{"compound": "TiGe2 on 4H-SiC(0001)", "method": "r2SCAN with HSE06 band edges", "remark": "this method failed its lab check", "Schottky barrier to the conduction band [eV]": 1.39, "Schottky barrier to the valence band [eV]": 1.74}
{"compound": "Ti3Cu4 on an AlAs(001) substrate", "method": "r2SCAN with HSE06 band edges", "remark": "this method failed its lab check", "Schottky barrier to the conduction band [eV]": 0.85, "Schottky barrier to the valence band [eV]": 1.14}
{"compound": "Pm-3m Ti3AlC(100) on Cmc21 Ag2GeS3(110)", "method": "r2SCAN+rVV10 with HSE06 band edges", "remark": "this method failed a lab check: a barrier's change between two metals on one substrate", "Schottky barrier to the conduction band [eV]": 0.26, "Schottky barrier to the valence band [eV]": 1.36}
{"compound": "Lu on a CdSe(10-10) substrate", "method": "r2SCAN with HSE06 band edges", "remark": "this method failed a lab check: a barrier's change between two contacts on one III–V crystal; this method failed a lab check: a barrier's change between two nitrides or other such compounds on Si or Ge", "Schottky barrier to the conduction band [eV]": -0.46, "Schottky barrier to the valence band [eV]": 1.87}
{"compound": "P63/mcm Mn5Ge3(0001) on P42/nmc ZrO2(101)", "method": "r2SCAN+rVV10 with HSE06 band edges", "remark": "this method failed a lab check: a barrier's change between two metals on one substrate", "Schottky barrier to the conduction band [eV]": 1.21, "Schottky barrier to the valence band [eV]": 4.48}
{"compound": "film of Co2FeAl(111) on As2Te3(100)", "method": "r2SCAN+rVV10 with HSE06 band edges", "remark": "this method failed a lab check: a barrier's change between two metals on one substrate", "Schottky barrier to the conduction band [eV]": 0.27, "Schottky barrier to the valence band [eV]": 0.39}
{"compound": "ZrB2 on a 6H-SiC(0001) substrate", "method": "r2SCAN with HSE06 band edges", "remark": "this method failed its lab check", "Schottky barrier to the conduction band [eV]": 0.85, "Schottky barrier to the valence band [eV]": 2.06}
{"compound": "YIn3 on a BAs(001) substrate", "method": "r2SCAN with HSE06 band edges", "remark": "this method failed its lab check", "Schottky barrier to the conduction band [eV]": 0.95, "Schottky barrier to the valence band [eV]": 0.81}
{"compound": "Pm-3m YAg(100) on Pmc21 ScAlN2(010) [wurtzite (10-10)]", "method": "r2SCAN+rVV10 with HSE06 band edges", "remark": "this method failed a lab check: a barrier's change between two metals on one substrate", "Schottky barrier to the conduction band [eV]": 1.63, "Schottky barrier to the valence band [eV]": 2.58}
{"compound": "Bi substituting for Si at the NiSi2(001)/Si(001) interface", "system": "1.69 x 10^14 cm^-2", "method": "HSE06", "remark": "the Fermi level reaches a band edge; an idealized interface; the same calculation in r2SCAN failed its lab check", "n-type SBH [eV]": -0.02, "p-type Schottky barrier height [eV]": 1.17}
{"compound": "TiZn3 on a Si(111) substrate", "method": "r2SCAN with HSE06 band edges", "remark": "this method failed its lab check", "Schottky barrier to the conduction band [eV]": 0.49, "Schottky barrier to the valence band [eV]": 0.63}
{"compound": "WSi2(110)–MoSSe monolayer (S side down) interface", "method": "r2SCAN+rVV10 with HSE06 band edges", "remark": "this method failed a lab check: a barrier's change between two contacts, against spectra", "Schottky barrier to the conduction band [eV]": 0.439, "Schottky barrier to the valence band [eV]": 1.508}
{"compound": "MgZrO3/Ge stack", "method": "r2SCAN with hybrid band edges", "remark": "a learned potential made the glass; this method failed its lab check", "conduction band discontinuity ΔEc (positive if higher in the insulator) [eV]": 2.514, "valence band discontinuity ΔEv (positive if higher in the semiconductor) [eV]": 2.831}
{"compound": "Cmcm YGe(010) on Fm-3m Xe(110)", "method": "r2SCAN+rVV10 with HSE06 band edges", "remark": "this method failed a lab check: a barrier's change between two metals on one substrate", "Schottky barrier to the conduction band [eV]": 0.84, "Schottky barrier to the valence band [eV]": 6.13}
{"compound": "ZrB2 on a SiGe(100) substrate", "method": "r2SCAN with HSE06 band edges", "remark": "this method failed its lab check", "Schottky barrier to the conduction band [eV]": 0.64, "Schottky barrier to the valence band [eV]": 0.39}
{"compound": "film of Pt3Sn(111) on LiTaO3(10−10)", "method": "r2SCAN+rVV10 with HSE06 band edges", "Schottky barrier to the conduction band [eV]": 2.02}